Calculated properties

crystal, case, functional, backward pull on the SiF unit 103.52 fs into the trajectory [eV/Å], backward pull on the SiF unit 129.67 fs into the trajectory [eV/Å]
"Si(100)-(2×1), with one H on each dimer atom, then modified (H replaced by F: 6.8 per nm²)", "recoil ejection of SiF from the surface, kick along the outward normal to the group SiF as a whole, which has 3 Si-Si bonds to the surface and whose Si lies 1.51 Å below the highest atom, 1.18 nm² cell at 0 K, one trajectory after a recoil of 8.461 eV", r²SCAN molecular dynamics, 0.77, 0.43